Within r2SCAN+rVV10, TiAl(101) on NbB(010) (CrB structure) is found to have a work of separation of 4.07 J m-2, an effective work of adhesion min(W_sep, 2γ_metal) of 4.07 J m-2, a wetting angle of 9 degrees and an interfacial distance of 2.21 angstrom.

Within r2SCAN+rVV10, Cmcm Hf3AlN(001) on R-3 CaSnO3(10-14) is found to have a shortest nearest-neighbor distance across the interface of 2.04 angstrom and an interfacial dipole energy of 0.52 eV.